Calculated properties

According to ωB97M-V//r²SCAN+rVV10, CF2 on the clean (11-20) surface of 4H-polytype SiC (coverage 0.93 per nm², reacted: split into CF (on C and Si) and F (on Si), 1 C-F bond opened) (remark: the same calculation in r2SCAN+rVV10 missed its lab check; other products may be lower) has an energy change on reactive adsorption of the gas-phase molecule (negative if exothermic) of -4.33 eV.

According to rev-vdW-DF2, the band of the O-H stretch of weakly hydrogen-bonded OH bonded to Si (the higher in wavenumber of 2 such; one mode per cell) at the reacting site before the step Ga-O-H* + HfCl4 → Ga-O-HfCl3* + HCl (earlier: GaMe3 binds at O-H and loses Me as CH4, then H2O replaces the grafted group's Me with OH, releasing CH4 (twice)) on α-cristobalite SiO2(101) with a single-silanol density of 4.9 nm⁻² (cell area 1.6 nm²) (remark: not checked against measurements) has an infrared intensity I⊥ (per cell, field perpendicular to the surface plane) of 2.5 km/mol.

At the HSE06 level, the nitrogen-nitrogen pair (N_{B}–N_{B}) in hexagonal BN (at the measured lattice, charge -1, spin 1/2, about C1 symmetry, nucleus: N with 2 B at 1.42 to 1.44 Å and 1 N at 1.46 Å, 4.13 Å from the atom with the most spin) (remark: a lower, rearranged state exists) shows an a_iso(¹⁴N) of 8.67 MHz, a ¹⁴N dipolar HFCC A_dip (A∥ = A_iso + 2A_dip) of 0.75 MHz, a ¹⁴N quadrupole coupling constant e²qQ/h of 4.23 MHz, an electric field gradient asymmetry parameter of 0.35, a N↑ − N↓ in the atom's Voronoi cell of 0.014 electrons and a s-orbital spin population in the atom's PAW sphere of 0.003 electrons.

At the LAK on r²SCAN geometries level, hexagonal wurtzite-phase CdSe, space group P6₃mc (No. 186), with Br on 6.25% of the Se sites (1.1×10^21 cm^-3) (ordered doping with neutral centers, lattice parameters constrained to undoped r2SCAN+rVV10 values, excluding spin-orbit coupling) (remark: not checked against measurements) shows a computed band gap of the pristine host of 1.469 eV.

At the RPBE on rescaled r²SCAN geometries level, a freestanding 1.3 nm thick membrane with (0001) surface orientation, made of NTa (No. 187) (thickness 9 atomic layers, two Ta-terminated surfaces, plus an ordered top-side N adlayer, areal density 6.7 at./nm², T = 300 K, I ∥ [11-20]) (remark: not checked against measurements; a slightly lower magnetic state may exist) shows a width-normalized ballistic conductance of 7.49 G₀/nm, a G_ballistic/A of 0.443 ×10¹⁵ S/m², a ballistic conductance per unit area relative to bulk of 10.7 and a σ/σ_bulk (same constant τ) of 9.49.

According to PBEsol, a 2-atom Mg cluster on monolayer 1T-PtSe2 (lowest form found, unreacted with the surface) (remark: the same calculation in r2SCAN+rVV10 missed its lab check) has a cluster binding energy per atom vs. separated adatoms on the surface (positive = bound) of 0.00 eV, a detachment energy of one atom to an isolated adatom of -0.01 eV, an excess energy per atom relative to the bulk metal of 0.76 eV and an Eb = (E_slab + n E_atom − E_cluster/slab)/n of 0.96 eV.

At the DD-PBE0 on r²SCAN+rVV10 geometries level, perovskite PbTiO3 ((111) film at -2% biaxial strain, space group P1) (remark: not checked against measurements; functionals give different space groups; one mode may be slightly unstable) shows a computed bandgap of 2.88 eV.

According to HISS, interstitial O in wurtzite AlN (P63mc) (net spin 1 μB at charge -1 and 0 μB at charge -2, in a metastable form at charge -1) (remark: one charge is never the lowest (negative U); this method missed its lab check) has a transition level ε(1-/2-) measured from the VBM of 2.77 eV and a transition level ε(1-/2-) measured down from the CBM of 3.85 eV.

According to B3LYP-D4/C-PCM, the first intermediate in the aqueous cleavage of the Si-O bond of SiF3-OSi(OH)3 (a cluster model of SiO2) by water (no further explicit waters, etchant at 1 mol/L, associative path; at this point: adduct) has a length of the Si–O bond to the leaving group of 1.621 Å.

At the harmonic transition-state theory on optB88-vdW//rev-vdW-DF2 level, the reaction Si2H6* → 2 SiH3* on Si-terminated IrSi(011) (axes b < a < c) precovered with 2.5 CH2CHCH2 per nm² (surface cell area 1.57 nm²) (remark: the same calculation in rev-vdW-DF2 missed its lab check on clean surfaces' barriers; the path may rise further; only an estimate, as no saddle converged) shows a log₁₀(k_−1/s⁻¹), reverse step, per site with θ = 1 for each reacting adsorbate, T = 300 °C of -12.8.

According to r2SCAN, V_O with NH added, near the amorphous HfO2/amorphous In2O3 interface (1.0 Å from interface 1 on the amorphous HfO2 side) (remark: one site in one model; the passivant doesn't stay bonded at the defect; the defect moves or rebonds away from this site; its depth differs with its charge; this method missed its lab check) has an O-H bond length, charge state +6 of 0.966 Å, a harmonic O-H stretch wavenumber, charge state +6 of 3738 1/cm, an anharmonic O–H stretching frequency, charge state +6 of 3554 1/cm, a harmonic ν(O-D) at q = +6 of 2722 1/cm and an anharmonic O–D stretching-mode wavenumber (q = +6) of 2623 1/cm.

According to r²SCAN+rVV10 with PBEsol's Born charges and ε∞, a (111)-stacked superlattice of MgO and ZnO, both in the sodium chloride structure (layers 2 and 1 cation planes thick, unstressed P-3m1 cell, pseudo-cubic axes ordered a ≤ b ≤ c, one domain at 0 K, strain held fixed) (remark: not checked against measurements; r2SCAN+rVV10 misses the rise in permittivity seen in real (Be,Mg)O films) has a cross-plane relative permittivity εr between applied fields of ±1 MV/cm of 11.8, an induced dipole moment per unit volume perpendicular to the layers at 1 MV/cm of 0.96 μC/cm² and an energy stored per unit volume at 1 MV/cm along the layer normal of 0.48 J/cm³.